Computed values

[transition-state theory on HSE06-D3(BJ)//r2SCAN+rVV10] amorphous SiO2 with 4.1×10¹⁴ OH/cm², reaction O-H* + HfCpCl3 → O-HfCl3* + CpH (HfCpCl3 = trichloro(cyclopentadienyl)hafnium) at a full inhibitor layer of acetic acid (bound by AcOH + OH* → C2H3O2* + H2O; 3.4 per nm²), less one molecule per cell,, 1.45 nm² supercell, gas pressure 10 Pa (remark: not checked against measurements; one patch of a glass that a learned potential made; the slab has a lower form; with estimated vibrations): log10 of the net rate per site in s⁻¹, ignoring competing reactions (150 °C) = -8.4, log10 of the net rate per site in s⁻¹, ignoring competing reactions (250 °C) = -7.3, log10 of the net rate per site in s⁻¹, ignoring competing reactions (350 °C) = -6.5